Computed values

With r²SCAN, we obtain for hexagonal BaAu$_{2}$Ga$_{3}$ (P6/mmm) a mean Bader basin volume (Ba) of 25.4 Å³, a mean Bader basin volume (Au) of 23.5 Å³ and a mean Bader basin volume (Ga) of 18.7 Å³.
Calculations on monoclinic C$_{7}$H$_{7}$BrO$_{2}$ (P2$_{1}$) with r2SCAN+rVV10 yield a mean electron mass of 5.20 electron masses.